Calculated properties

Q: What does DFT (r2SCAN) give for HfSiC2 in R3m (-1.2% biaxial strain in the (0001) plane)?
A: The average volume per atom is 13 A^3/atom.

Task: estimate the PET-OMAD-S (machine-learned potential) result for hcp Y (pressurized to 2 GPa) (remark: without LO-TO splitting).
Answer: top zone-centre optical mode 131 cm^-1

Q: What does HSE06@PBE give for tetragonal ZnF$_{2}$ (pressurized to 6 GPa)?
A: The computed minimum vertical band gap is 6.181 eV.
When ZnF2 (P42/mnm) at ambient pressure is measured, the band gap is 7.0 eV.

Q: What does DFT (PBEsol) give for PbSb2O6 in P-31m (+1% biaxial strain in the (0001) plane)?
A: The lowest zone-center optical phonon frequency (negative if imaginary) is 73.70 cm^-1, the κ$_{l}$,avg (300 K) is 5.023 W/mK, the in-plane (⊥ c) lattice thermal conductivity at room temperature is 6.451 W/mK, the κ$_{L}$ along the c axis at room temperature is 2.168 W/mK and the directionally averaged lattice thermal conductivity at room temperature without isotope scattering is 5.047 W/mK.

Task: estimate the DFT (PBEsol) result for B2 TiRu in Pm$\bar{3}$m.
Answer: incompressibility 235 GPa

Q: What does hybrid DFT (HSE06) give for KAlSi in F$\bar{4}$3m?
A: The computed minimum vertical band gap is 0.703 eV.

Q: What does DFT (r2SCAN) give for ordered TaAs$_{0.5}$P$_{0.5}$ in P$\bar{6}$m2?
A: The lowest zone-center optical phonon frequency (negative if imaginary) is 153.1 cm^-1.

Task: estimate the DFT (LDA) result for LiTlGe in F$\bar{4}$3m (remark: without LO-TO splitting).
Answer: top zone-centre optical mode 229 cm^-1